Simulation summary

## IrRh5Sn8 in P-1
DFT (PBEsol) results
formation energy from the elements: -0.41 eV atom⁻¹